First-principles data

[vdW-DF-cx] Re3 W4 [I4mm], Ta dopant on a W site (site 2 of 4), 25% Ta-doped: average DOS within approximately ±0.4 eV of the Fermi level = 0.750 states/eV per atom
[vdW-DF-cx] Nb1 S1 Se1 [Pm], Bi dopant on a Nb site (next to 2 S and 4 Se), 25% Bi-doped: average DOS within approximately ±0.4 eV of the Fermi level = 0.492 states/eV per atom
[revPBE+D3(BJ)] As2 Mg4 P2 Pb1 [P4/mmm], neutral Mg-on-Pb antisite defect, simulation box of 36 atoms (remark: doubtful): average DOS within approximately ±0.4 eV of the Fermi level = 0.477 states/eV per atom
[GGA-PBEsol] A15 Nb3Ir, neutral vacant Ir site, simulation box of 32 atoms: average DOS within approximately ±0.4 eV of the Fermi level = 0.856 states/eV per atom
[GGA-PBEsol] PtCoO2 delafossite, Fe dopant on a Co site, 1 out of 7: average DOS within approximately ±0.4 eV of the Fermi level = 0.354 states/eV per atom, near-E_F spin polarization = -30.89 %, net magnetic moment of the simulation cell (spin only) = 0.645 μ_B, maximum atom-resolved spin moment = 0.753 μ_B
[GGA-PBEsol] B1 Se1 Ti1 W1 [P-6m2]: average DOS within approximately ±0.4 eV of the Fermi level = 0.436 states/eV per atom
[r²SCAN] Ba1 Ga1 Mg14 [Amm2]: average DOS within approximately ±0.4 eV of the Fermi level = 0.451 states/eV per atom
[r²SCAN] TiTaC2 [P4/mmm], Nb substituting for Ta, 1 in 8 (remark: doubtful): average DOS within approximately ±0.4 eV of the Fermi level = 0.252 states/eV per atom